Task: estimate the HSE result for SrMgCdH6 (P312) (remark: doubtful: it includes the strain energy of another functional's geometry).
Answer: enthalpy of mixing ΔH_mix from the P-31m end members SrMg2H6 and SrCd2H6 -1.000 meV/atom